Simulation summary

Ni4Zn [I4/m] by r²SCAN -> main component Vzz of the EFG tensor at Ni -1.50 ×10²¹ V/m², EFG asymmetry (Ni) 0.46, abs(CQ) for Ni 5.87 MHz, highest Ni NQR frequency 3.04 MHz, main component Vzz of the EFG tensor at Zn 0.24 ×10²¹ V/m², EFG asymmetry (Zn) 0.00